DFT results

Q: What does r2SCAN+rVV10 with HSE06 band edges give for a hexagonal TaB2(0001)/monoclinic AlGa3N4(010) [wurtzite (11-20)] stack (remark: this method failed a lab check: a barrier's change between two metals on one substrate)?
A: The electron injection barrier is 0.89 eV and the hole injection barrier is 2.84 eV.

Q: What does r2SCAN+rVV10 give for the t-ZrO2(001) (distorted by relaxation)/cubic TaN(100) interface (remark: an idealized interface; this method failed its lab check)?
A: The ion-relaxed inverse interfacial capacitance Ci⁻¹ is 0.1 m²/F and the ΔEOT (relaxed ions) is 0.1 Å.

Task: estimate the r2SCAN+rVV10 result for P63/mmc C(0001) on P63/mmc BaNiO3(10-10).
Answer: minimum distance across the interface d_min 3.10 Å and interface dipole barrier 0.27 eV

Q: What does r2SCAN+rVV10 give for the Os(0001)–TaN(11−20) (ε-TaN structure) interface?
A: The ideal work of separation is 3.10 J/m^2, the metal–substrate work of adhesion Wa (not exceeding 2σ_metal) is 3.10 J/m^2, the equilibrium wetting angle θeq is 99 deg and the interfacial spacing d is 1.88 Å.

Q: What does r2SCAN give for Cd on ZnSe(001)?
A: The interface energy E_int is 0.10 J/m^2.

Task: estimate the r2SCAN+rVV10 with HSE06 band edges result for cubic Ge(100) with a cubic MnSe(100) overlayer.
Answer: valence band offset (film relative to the substrate) -1.10 eV and conduction band offset (film relative to the substrate) 0.43 eV

Task: estimate the r2SCAN+rVV10 result for P63/mmc AuSn(10-10) on P63/mmc InSe(0001).
Answer: minimum distance across the interface d_min 2.97 Å and interface dipole barrier -0.03 eV

Q: What does r2SCAN+rVV10 with HSE06 band edges give for cubic MgSe(100) with a trigonal SnSe2(0001) overlayer?
A: The valence band offset (film relative to the substrate) is -0.84 eV and the conduction band offset (film relative to the substrate) is -2.11 eV.

Task: estimate the r2SCAN+rVV10 result for I23 Bi12SiO20(110) on Fm-3m LiF(100).
Answer: ideal work of separation 0.35 J/m^2, minimum distance across the interface d_min 2.06 Å and interface dipole barrier -0.19 eV

Q: What does r2SCAN+rVV10 give for the Cd(0001)–Li2SiO3(100) (lithium metasilicate type) interface (remark: this method failed a lab check: a work of adhesion's change between two substrates)?
A: The ideal work of separation is 0.37 J/m^2, the metal–substrate work of adhesion Wa (not exceeding 2σ_metal) is 0.37 J/m^2 and the equilibrium wetting angle θeq is 101 deg.

Q: What does r2SCAN+rVV10 with HSE06 band edges give for Bi(0001) on MgF2(101) (rutile structure)?
A: The electron injection barrier is 2.80 eV.

Q: What does r2SCAN with HSE06 band edges give for TaW on a-SiO2 (remark: a learned potential made the glass; doubtful)?
A: The hole injection barrier is 5.206 eV.

Q: What does r2SCAN give for tungsten in titanium?
A: The slope of SFE versus solute concentration is -23.674 mJ/m² per at.%, the stacking fault energy of the pure metal is 349.498 mJ/m² and the change in crystal volume due to one solute atom is -2.365 Å³.

Q: What does r2SCAN+rVV10 give for the Sb(0001)–Y2Si2O7(111) (thortveitite type) interface?
A: The interfacial spacing d is 2.50 Å.

Task: estimate the r2SCAN result for Mg in place of In at the interface of Au(001) on InP(001) (1.43×10¹⁴ per cm²) (remark: a lone dopant may differ; an idealized interface; this method failed its lab check on Si and Ge).
Answer: Schottky barrier height for electrons, φBn 0.52 eV and barrier height for hole injection from the contact 0.51 eV

Q: What does r2SCAN give for largely disordered AgPb on a-ZrO2 (remark: a learned potential made the glass)?
A: The work function Φ of the detached electrode is 3.920 eV and the unrelaxed work of separation is 0.329 J/m^2.